{"compound": "a-GaZnO (Ga:Zn = 1:2)", "system": "H atom (of a hydroxyl; nearest O at 0.971 and 2.42 Å; its O has Zn at 1.94 Å (which has 4 O), Zn at 2.04 Å (4 O), Zn at 2.14 Å (4 O)) at an O vacancy holding two H (charge +2; as one H on metal and a hydroxyl; the missing O was bonded to 1 Ga and 3 Zn; nearest metals Ga at 1.7 Å, Zn at 2.1 Å, Zn at 2.3 Å, Zn at 2.9 Å and Ga at 3.4 Å)", "method": "r²SCAN", "remark": "such values missed their lab check, which had only other elements; a learned potential made the glass", "C_Q(²H) [MHz]": 0.281, "quadrupolar asymmetry parameter ηQ": 0.06}
{"compound": "amorphous In-Ga-Zn-O (In:Ga:Zn = 2:3:1)", "system": "H atom (neighbours Ga at 1.62 Å (which has 3 O), In at 2.42 Å (5 O); nearest O at 2.85 and 2.86 Å) at an O vacancy holding one H (charge +1; as H on metal; the missing O was bonded to 2 In and 2 Ga; nearest metals Ga at 1.9 Å, In at 2.3 Å, Ga at 2.5 Å, In at 2.8 Å and Ga at 3.6 Å)", "method": "r²SCAN", "remark": "such values missed their lab check, which had only other elements; a learned potential made the glass", "C_Q(²H) [MHz]": 0.066, "quadrupolar asymmetry parameter ηQ": 0.04}
{"compound": "a-GaZnO (Ga:Zn = 5:1)", "system": "H atom (of a hydroxyl; nearest O at 1.001 and 1.63 Å; its O has Ga at 1.86 Å (which has 4 O), Ga at 1.89 Å (4 O)) at an O vacancy holding two H (charge +2; as one H on metal and a hydroxyl; the missing O was bonded to 3 Ga; nearest metals Ga at 1.6 Å, Ga at 2.6 Å, Ga at 3.0 Å, Ga at 3.3 Å and Ga at 3.3 Å)", "method": "r²SCAN", "remark": "such values missed their lab check, which had only other elements; a learned potential made the glass", "C_Q(²H) [MHz]": 0.193, "quadrupolar asymmetry parameter ηQ": 0.07}
{"compound": "amorphous In-Ga-Zn-O (In:Ga:Zn = 1:4:1)", "system": "H atom (neighbours Zn at 1.73 Å (which has 3 O), Ga at 1.77 Å (4 O); nearest O at 2.51 and 2.59 Å) at an O vacancy holding two H (charge 0; as two H on metals; the missing O was bonded to 1 In, 1 Ga and 1 Zn; nearest metals Zn at 2.1 Å, Ga at 2.2 Å, In at 2.6 Å, Ga at 2.8 Å and Zn at 3.1 Å)", "method": "r²SCAN", "remark": "such values missed their lab check, which had only other elements; a learned potential made the glass", "C_Q(²H) [MHz]": 0.068, "quadrupolar asymmetry parameter ηQ": 0.07}
{"compound": "amorphous In-Zn oxide (In:Zn = 2:1)", "system": "H atom (neighbours Zn at 1.67 Å (which has 3 O), In at 2.07 Å (5 O); nearest O at 2.67 and 2.75 Å) at interstitial H (charge -1; as H on metal; nearest metals Zn at 1.7 Å, In at 2.1 Å, In at 3.0 Å, Zn at 3.3 Å and In at 3.9 Å)", "method": "LAK on r2SCAN geometries", "remark": "such values missed their lab check, which had only other elements; a learned potential made the glass; usually not the lowest form at this charge", "C_Q(²H) [MHz]": 0.041, "quadrupolar asymmetry parameter ηQ": 0.78}
{"compound": "a-InZnO (In:Zn = 1:3)", "system": "H atom (neighbours Zn at 1.57 Å (which has 3 O), In at 2.09 Å (6 O); nearest O at 2.26 and 2.45 Å) at an O vacancy with one H 4.1 Å away (charge -1; as H on metal; the missing O was bonded to 1 In and 3 Zn; the metals nearest to the vacant site are In at 1.4 Å, Zn at 1.8 Å, Zn at 2.1 Å, Zn at 2.7 Å and Zn at 3.3 Å)", "method": "HSE06 on r2SCAN geometries", "remark": "such values missed their lab check, which had only other elements; a learned potential made the glass; it may ionize in a larger cell; metals trap two of the electrons, and in HSE06 such forms are almost never as stable as charge +1", "C_Q(²H) [MHz]": 0.066, "quadrupolar asymmetry parameter ηQ": 0.30}
{"compound": "amorphous In-Ga-Zn oxide (In:Ga:Zn = 2:1:3)", "system": "H atom (neighbours Zn at 1.74 Å (which has 2 O), Zn at 1.79 Å (3 O), Zn at 2.09 Å (4 O), Zn at 2.17 Å (4 O); nearest O at 2.51 and 2.59 Å) at an O vacancy holding one H (charge -1; as H on metal; the missing O was bonded to 1 In and 2 Zn; nearest metals Zn at 1.2 Å, In at 1.8 Å, Zn at 2.0 Å, Zn at 3.2 Å and Zn at 3.3 Å)", "method": "LAK on r2SCAN geometries", "remark": "such values missed their lab check, which had only other elements; a learned potential made the glass; it may ionize in a larger cell; metals trap two of the electrons, and in HSE06 such forms are almost never as stable as charge +1", "C_Q(²H) [MHz]": -0.036, "quadrupolar asymmetry parameter ηQ": 0.60}
{"compound": "amorphous In-Ga-Zn oxide (In:Ga:Zn = 5:1:6)", "system": "H atom (of a hydroxyl; nearest O at 0.984 and 1.92 Å; its O has Zn at 2.01 Å (which has 4 O), In at 2.21 Å (6 O), In at 2.22 Å (6 O)) at interstitial H (charge +1; as a hydroxyl; nearest metals Zn at 2.4 Å, Ga at 2.5 Å, In at 2.7 Å, In at 2.7 Å and In at 3.0 Å)", "method": "r²SCAN", "remark": "such values missed their lab check, which had only other elements; a learned potential made the glass; includes a lasting rearrangement of the glass", "C_Q(²H) [MHz]": 0.238, "quadrupolar asymmetry parameter ηQ": 0.02}
{"compound": "amorphous In-Ga-Zn-O (In:Ga:Zn = 3:2:1)", "system": "H atom (neighbours Ga at 1.75 Å (which has 4 O), In at 2.16 Å (5 O), In at 2.36 Å (5 O); nearest O at 2.44 and 2.57 Å) at an O vacancy holding one H (charge +1; as H on metal; the missing O was bonded to 2 In and 1 Ga; nearest metals Ga at 1.8 Å, In at 2.2 Å, In at 2.3 Å, In at 3.6 Å and Ga at 3.7 Å)", "method": "r²SCAN", "remark": "such values missed their lab check, which had only other elements; a learned potential made the glass", "C_Q(²H) [MHz]": -0.035, "quadrupolar asymmetry parameter ηQ": 0.83}
{"compound": "a-GaZnO (Ga:Zn = 2:1)", "system": "H atom (of a hydroxyl; nearest O at 0.975 and 1.93 Å; its O has Ga at 1.91 Å (which has 5 O), Zn at 1.94 Å (4 O)) at interstitial H (charge +1; as a hydroxyl; nearest metals Zn at 2.3 Å, Ga at 2.4 Å, Ga at 2.9 Å, Zn at 3.0 Å and Ga at 3.1 Å)", "method": "r²SCAN", "remark": "such values missed their lab check, which had only other elements; a learned potential made the glass; includes a lasting rearrangement of the glass", "C_Q(²H) [MHz]": 0.262, "quadrupolar asymmetry parameter ηQ": 0.11}
{"compound": "a-InGaO (In:Ga = 3:1)", "system": "H atom (neighbours Ga at 1.53 Å (which has 3 O), In at 2.45 Å (5 O); nearest O at 2.28 and 2.48 Å) at an O vacancy holding two H (charge 0; as two H on metals; the missing O was bonded to 2 In and 2 Ga; nearest metals Ga at 1.8 Å, In at 2.3 Å, Ga at 2.5 Å, In at 2.6 Å and Ga at 3.5 Å)", "method": "HSE06 on r2SCAN geometries", "remark": "such values missed their lab check, which had only other elements; a learned potential made the glass", "C_Q(²H) [MHz]": 0.092, "quadrupolar asymmetry parameter ηQ": 0.10}
{"compound": "amorphous In-Ga oxide (In:Ga = 1:2)", "system": "H atom (of a hydroxyl; nearest O at 0.977 and 1.82 Å; its O has Ga at 1.88 Å (which has 5 O), Ga at 1.88 Å (5 O)) at interstitial H (charge -1; as a hydroxyl; nearest metals Ga at 2.4 Å, Ga at 2.4 Å, Ga at 2.5 Å, In at 2.6 Å and Ga at 3.1 Å)", "method": "r²SCAN", "remark": "such values missed their lab check, which had only other elements; a learned potential made the glass; metals trap two of the electrons, and in HSE06 such forms are almost never as stable as charge +1; includes a lasting rearrangement of the glass", "C_Q(²H) [MHz]": 0.244, "quadrupolar asymmetry parameter ηQ": 0.12}
{"compound": "amorphous In-Ga-Zn-O (In:Ga:Zn = 2:1:2)", "system": "H atom (of a hydroxyl; nearest O at 0.970 and 2.47 Å; its O has In at 2.12 Å (which has 6 O), In at 2.17 Å (5 O)) at interstitial H (charge -1; as a hydroxyl; nearest metals In at 2.6 Å, In at 2.6 Å, Zn at 2.8 Å, In at 2.9 Å and Zn at 3.1 Å)", "method": "HSE06 on r2SCAN geometries", "remark": "such values missed their lab check, which had only other elements; a learned potential made the glass; it may ionize in a larger cell; metals trap two of the electrons, and in HSE06 such forms are almost never as stable as charge +1", "C_Q(²H) [MHz]": 0.290, "quadrupolar asymmetry parameter ηQ": 0.05}
{"compound": "amorphous In-Zn oxide (In:Zn = 1:5)", "system": "H atom (neighbours Zn at 1.62 Å (which has 3 O), Zn at 1.87 Å (4 O), Zn at 2.05 Å (4 O); nearest O at 2.69 and 2.72 Å) at interstitial H (charge -1; as H on metal; nearest metals Zn at 1.6 Å, Zn at 1.9 Å, Zn at 2.1 Å, Zn at 3.0 Å and Zn at 3.1 Å)", "method": "r²SCAN", "remark": "such values missed their lab check, which had only other elements; a learned potential made the glass; usually not the lowest form at this charge", "C_Q(²H) [MHz]": 0.057, "quadrupolar asymmetry parameter ηQ": 0.56}
{"compound": "a-InGaO (In:Ga = 1:5)", "system": "H atom (neighbours Ga at 1.59 Å (which has 3 O), Ga at 2.02 Å (4 O); nearest O at 2.35 and 2.50 Å) at an O vacancy holding two H (charge +2; as one H on metal and a hydroxyl; the missing O was bonded to 3 Ga; nearest metals Ga at 1.8 Å, Ga at 2.1 Å, Ga at 2.1 Å, Ga at 3.1 Å and Ga at 3.6 Å)", "method": "LAK on r2SCAN geometries", "remark": "such values missed their lab check, which had only other elements; a learned potential made the glass", "C_Q(²H) [MHz]": 0.077, "quadrupolar asymmetry parameter ηQ": 0.33}
{"compound": "a-GaZnO (Ga:Zn = 1:5)", "system": "H atom (of a hydroxyl; nearest O at 0.995 and 1.65 Å; its O has Zn at 2.04 Å (which has 4 O), Zn at 2.12 Å (5 O), Zn at 2.34 Å (4 O)) at interstitial H (charge -1; as a hydroxyl; nearest metals Zn at 2.3 Å, Zn at 2.4 Å, Zn at 2.5 Å, Ga at 2.5 Å and Zn at 2.7 Å)", "method": "HSE06 on r2SCAN geometries", "remark": "such values missed their lab check, which had only other elements; a learned potential made the glass; metals trap two of the electrons, and in HSE06 such forms are almost never as stable as charge +1; includes a lasting rearrangement of the glass", "C_Q(²H) [MHz]": 0.202, "quadrupolar asymmetry parameter ηQ": 0.05}